- NbWIr3Co3 [Amm2], Zn substituting for Co (site 2 of 2), 1 in 12: HSE06 electronic DOS in a window of about ±0.4 eV centered on the Fermi energy 0.351 states/eV per atom, spin polarization near the Fermi level 14.84 %, net spin magnetisation per cell 15.48 μ_B, largest atomic spin magnetic moment 1.994 μ_B
- AgAu$_3$Sc$_2$ (110) [P4mm], 9.9 Å film: HSE06 (remark: doubtful: it includes the strain energy of another functional's geometry) γ$_{surf}$ 1.21 J m⁻²
- AsMnRh (11-20) [P6$_3$mc], 8.1 Å film: PBEsol average nearest-neighbour interatomic distance 2.436 Å, geometric slab thickness excluding atomic radii 6.491 Å, closest atom–atom distance 2.405 Å
- NiO$_5$Ti$_2$ (001) [Cmcm], 14.8 Å film: PBEsol largest atomic spin magnetic moment 1.508 μ_B
- NiRhY$_4$ [C2/c]: r2SCAN formation energy from the elements -0.43 eV/atom
- Al$_2$Ga$_3$InN$_6$ [C2], Si incorporated on the N sublattice (site 1 of 3), 1 in 18: HSE06 (remark: doubtful) calculated largest E$_g$ near the Fermi energy 1.062 eV
- Y2Rh3Ge [R-3m], La substituting for Y, 1 in 8: HSE06 substitution energy E$_{sub}$ 0.29 eV
- PtY$_2$Zn$_3$ [Pmm2], neutral Zn-site vacancy (next to 2 Pt and 1 Zn), 24-atom cell: r2SCAN electronic DOS in a window of about ±0.4 eV centered on the Fermi energy 0.622 states/eV per atom
- GeTe$_4$Zn$_2$ [I-42m], neutral Ge-site vacancy, 35-atom cell: r2SCAN avg. 1NN radial relaxation around the defect (+ outward, − inward) -0.549 Å, greatest distance moved by any host atom 0.848 Å
- AsBa$_2$SbZn [P2$_1$/m], Se incorporated on the As sublattice, 25% Se: HSE06 calculated largest E$_g$ near the Fermi energy 0.861 eV, calculated energy gap between occupied and unoccupied states 0.000 eV
- corundum-type vanadium sesquioxide [R-3c], Cd incorporated on the vanadium sublattice, 1 in 16: r²SCAN+rVV10 electronic DOS in a window of about ±0.4 eV centered on the Fermi energy 0.418 states/eV per atom, spin polarization near the Fermi level 99.43 %, net spin magnetisation per cell 29 μ_B, largest atomic spin magnetic moment 1.713 μ_B
- BaCaTe4 [P4/nbm]: HSE06 cell volume per atom 35.0 A^3/atom
- AlMn$_3$Nb$_2$ [P6$_3$/mmc]: PET-OMat-S (machine-learned potential) elastic stiffness constant C$_{44}$ 78.15 GPa, VRH Poisson's ratio 0.297, speed of sound (longitudinal, polycrystalline) 6.150 km/s, polycrystalline shear wave velocity 3.304 km/s, elastic Debye temperature θ$_D$ 458.2 K
- AlGaN$_3$Sc [Cmc2$_1$], neutral Sc-site vacancy, 24-atom cell: LDA (remark: doubtful: the moment doesn't fit the electron count, so bands are partly filled on this k-mesh) net spin magnetisation per cell 1.897 μ_B, largest atomic spin magnetic moment 1.064 μ_B
- AlF3 [Pm-3m], Ge substituting for Al, 1 in 16: PBEsol substitution energy E$_{sub}$ 7.07 eV
- SnS2 [R-3m], Cr substituting for Sn (site 1 of 2), 1 in 12: PBEsol+DMFT max. long-lived d moment (PM state) 3.099 μ_B, highest instantaneous on-site magnetic moment of the d electrons 3.337 μ_B
- Fe3PdNi6 [P21/m], (001) surface, 8.2 Å film: PET-OMat-S (machine-learned potential) γ$_{surf}$ 2.01 J m⁻²
- WMo2ReSe8 [Pm], two-dimensional crystal, 2L: HSE06+D3(BJ) calculated energy gap 0.00 eV
- Ag$_4$AuIn, (100) surface slab, about 13 Å thick (on the ordered crystal's own axes), with Ni for the outermost Ag: PBEsol electronic DOS in a window of about ±0.2 eV centered on the Fermi energy 0.457 states/eV per atom
- BaCaZn [I4mm], (100) surface, 13.5 Å film: LDA electron work function 1.69 eV
- Al$_5$Mo [P6$_3$22], Mn incorporated on the Mo sublattice, 1 in 6: HSE06 electronic DOS in a window of about ±0.4 eV centered on the Fermi energy 0.171 states/eV per atom
- Br$_2$H$_2$O$_2$PbSr (010) [Cm], 8.1 Å film: sX-LDA calculated energy gap 3.96 eV
- GeS$_2$Se$_4$Sn$_2$ [C2/m], 2D sheet, 2 layers: HSE06+D3 electron affinity (EA) 5.25 eV
- In3P2Sb [Cm], Cd substituting for In (site 6 of 6), 1 in 18: SevenNet-0 (machine-learned potential) substitution energy E$_{sub}$ 0.04 eV
- AgCuNiSn [R-3m], neutral Ni-site vacancy, 32-atom cell: LDA electronic DOS in a window of about ±0.4 eV centered on the Fermi energy 0.417 states/eV per atom
- Au$_4$Cu$_2$Sr$_3$ (110) [C2/m], 8.3 Å film: HSE12s electron work function 2.95 eV
- strontium hafnate [R-3c], Nb incorporated on the Hf sublattice, 1 in 6: HSE06 substitution energy E$_{sub}$ 3.12 eV
- Co2Ni7, (11-20) film, about 8 Å thick ({211} on the underlying cubic axes), with Cu for the outermost Ni: HSE06 calculated energy gap 0.00 eV
- Cd$_4$SeTe$_3$ [Pc], Bi incorporated on the Te sublattice (site 2 of 3), 1 in 12: MVS (remark: doubtful) net spin magnetisation per cell 0.991 μ_B, largest atomic spin magnetic moment 0.401 μ_B
- Cd$_5$Hg$_4$S$_6$Te$_4$Zn [Cm]: r2SCAN cell volume per atom 28.7 A^3/atom
- Ca$_2$Mn$_2$O$_2$SSe [P1], neutral Se-site vacancy, 32-atom cell: LC-ωPBE calculated largest E$_g$ near the Fermi energy 6.907 eV, calculated energy gap between occupied and unoccupied states 6.907 eV, net spin magnetisation per cell 0.000 μ_B, largest atomic spin magnetic moment 4.150 μ_B
- AuBa$_8$N$_2$ [P-1], C incorporated on the N sublattice, 1 in 6: PBEsol electronic DOS in a window of about ±0.4 eV centered on the Fermi energy 0.923 states/eV per atom